Formula & Symmetry & Functional & Calculated density [g/cc] & Average nearest-neighbor distance [Å] & a [Å] & c [Å] & Average distance between Ge and its 6 nearest neighbours [Å] & Average distance between Si and its 6 nearest neighbours [Å] \\
\hline
LiFe6Si2Ge2 & R3m & PBEsol & 6.866 & 2.401 & 4.905 & 18.92 & 2.438 & 2.420 \\